{"compound": "C-doped AlSb (F-43m, 6.25% of Sb sites substituted, 1.1×10²¹ cm⁻³)", "system": "neutral dopants in a periodic supercell, lattice constants fixed at the undoped r2SCAN+rVV10 values, without SOC", "method": "r²SCAN", "remark": "not checked against measurements", "rigid-band Fermi energy measured downward from the valence band edge of the dopant-free host at matched hole density [eV]": 0.272, "rigid-band density of states at the Fermi level of the undoped host at the same hole concentration [per eV per cm³]": 6.2e+21}
{"compound": "bulk AlAs (F-43m) in which 1.56% of the arsenic sites are occupied by carbon (impurity density 3.4×10²⁰ cm⁻³)", "system": "neutral dopants in a periodic supercell, undoped r2SCAN lattice parameters, without SOC", "method": "TASK on r²SCAN geometries", "remark": "not checked against measurements", "Fermi level position below the valence band maximum of the undoped host at the same hole concentration with a jellium background [eV]": 0.091}
{"compound": "arsenic-doped 2H-MoTe₂ (P63/mmc) at a doping level of 2.6×10²⁰ atoms/cm³ (1% Te-site substitution)", "system": "layered bulk, periodic dopants (q = 0), undoped r2SCAN+rVV10 cell, w/o SOC", "method": "r²SCAN on r²SCAN+rVV10 geometries", "remark": "not checked against measurements; the sampled k-points may miss some valleys", "Fermi level position below the valence band maximum of the undoped host at the same hole concentration with a jellium background [eV]": 0.096}
{"compound": "Mg-doped InAlP₂ (P-4m2, 3.12% of Al sites substituted, 3.4×10²⁰ cm⁻³)", "system": "ordered-alloy model without spin-orbit coupling, periodic arrangement of neutral dopant atoms, undoped bulk r2SCAN cell dimensions", "method": "LAK on r²SCAN geometries", "remark": "not checked against measurements", "rigid-band Fermi energy measured downward from the valence band edge of the dopant-free host at matched hole density [eV]": 0.142, "rigid-band density of states at the Fermi level of the undoped host at the same hole concentration [per eV per cm³]": 4.5e+21}
{"compound": "Mg-substituted GaAlAs₂ (P-4m2, 12.5% of the Al sublattice, dopant concentration 1.4×10²¹ cm⁻³)", "system": "ordered-alloy model without spin-orbit coupling, periodic arrangement of neutral dopant atoms, undoped bulk r2SCAN cell dimensions", "method": "TASK on r²SCAN geometries", "remark": "not checked against measurements", "Fermi level position below the valence band maximum [eV]": 0.252, "conduction band edge energy measured from the Fermi level [eV]": 2.212}
{"compound": "bulk AlSb (F-43m) in which 1.56% of the antimony sites are occupied by silicon (impurity density 2.7×10²⁰ cm⁻³)", "system": "neutral dopants in a periodic supercell, lattice constants fixed at the undoped r2SCAN+rVV10 values, without SOC", "method": "r²SCAN", "remark": "not checked against measurements", "Fermi level position below the valence band maximum [eV]": 0.109, "conduction band edge energy measured from the Fermi level [eV]": 1.559}
{"compound": "Ge-doped AlAs (F-43m, 6.25% of As sites substituted, 1.4×10²¹ cm⁻³)", "system": "neutral dopants in a periodic supercell, undoped r2SCAN lattice parameters, without SOC", "method": "TASK on r²SCAN geometries", "remark": "not checked against measurements", "Fermi level position below the valence band maximum [eV]": 0.170, "conduction band edge energy measured from the Fermi level [eV]": 2.377}